DFT results

When a (010)-oriented double perovskite Sr2InNbO6 surface in No. 14 (thickness t = 8.6 Å) is calculated with DFT-HSE06, the average nearest-neighbor distance ⟨dNN⟩ is 2.050 Å, the geometric slab thickness excluding atomic radii is 7.781 Å and the shortest nearest-neighbor distance is 1.830 Å.
When a (11-20)-oriented Mg2Pd3Sn3 surface in No. 193 (thickness t = 7.9 Å) is calculated with DFT-r2SCAN, the average nearest-neighbor distance ⟨dNN⟩ is 2.657 Å, the geometric slab thickness excluding atomic radii is 7.529 Å and the shortest nearest-neighbor distance is 2.516 Å.
When the (110) surface of Co2Pd2Ni in I4mm (5.5 Å film) is calculated with DFT-r2SCAN, the average nearest-neighbor distance ⟨dNN⟩ is 2.437 Å, the geometric slab thickness excluding atomic radii is 4.002 Å and the shortest nearest-neighbor distance is 2.335 Å.
We ran r2SCAN+D3(BJ) on an isolated sheet of W4SnS10 in No. 8 (1 monolayer) and found that its average nearest-neighbor distance ⟨dNN⟩ is 2.418 Å, its vertical distance between the top and bottom atoms is 3.126 Å, its lattice parameter a is 3.237 Å and its b-axis length is 28.85 Å.
We ran DFT-r2SCAN on the (001) surface of MgScGa in Pnma (8.3 Å film) and found that its average nearest-neighbor distance ⟨dNN⟩ is 2.780 Å, its geometric slab thickness excluding atomic radii is 7.531 Å and its shortest nearest-neighbor distance is 2.697 Å.
We ran HSE06+D3 on an isolated sheet of Sc2Se3 in No. 164 (2 ML) and found that its average nearest-neighbor distance ⟨dNN⟩ is 2.647 Å, its vertical distance between the top and bottom atoms is 15.91 Å and its average layer-to-layer distance is 9.683 Å.
We ran DFT-HSE06 on a (010)-oriented Na5InO4 surface in No. 59 (thickness t = 7.6 Å) and found that its average nearest-neighbor distance ⟨dNN⟩ is 2.142 Å, its geometric slab thickness excluding atomic radii is 6.995 Å and its shortest nearest-neighbor distance is 2.034 Å.
We ran DFT-HSE06 on a (110)-oriented CdSiN2 surface in No. 122 (thickness t = 10.1 Å) and found that its average nearest-neighbor distance ⟨dNN⟩ is 1.830 Å, its geometric slab thickness excluding atomic radii is 9.148 Å and its shortest nearest-neighbor distance is 1.640 Å.
We ran DFT-PBEsol on a (11-20) thin film of BaMgAu2 (approximately 14 Å thick, indexed in the ordered unit cell, with Cu on the outermost Au sites) and found that its average nearest-neighbor distance ⟨dNN⟩ is 2.800 Å, its vertical distance between the top and bottom atoms is 11.68 Å and its distance from a substituent to the closest unsubstituted atom of the slab is 2.571 Å.
When a (111)-oriented Y2FeGa6 surface in No. 225 (thickness t = 9.9 Å) is calculated with DFT-PBEsol, the average nearest-neighbor distance ⟨dNN⟩ is 2.548 Å, the geometric slab thickness excluding atomic radii is 7.998 Å and the shortest nearest-neighbor distance is 2.420 Å.
We ran DFT-r2SCAN on a (110)-oriented half-Heusler ThRhSb surface (thickness t = 9.4 Å) and found that its average nearest-neighbor distance ⟨dNN⟩ is 2.739 Å, its geometric slab thickness excluding atomic radii is 7.306 Å and its shortest nearest-neighbor distance is 2.651 Å.
When an isolated sheet of MoTe2 in No. 187 (4 ML) is calculated with r2SCAN+rVV10, the average nearest-neighbor distance ⟨dNN⟩ is 2.720 Å, the vertical distance between the top and bottom atoms is 25.56 Å and the average layer-to-layer distance is 7.325 Å.